Task: estimate the DFT-PBEsol result for ordered Mg0.25Zn0.75Se0.5Te0.5 in Pmm2, No. 25 (remark: doubtful).
Answer: mean high-frequency relative permittivity 7.546 and mean long-wavelength refractive index 2.747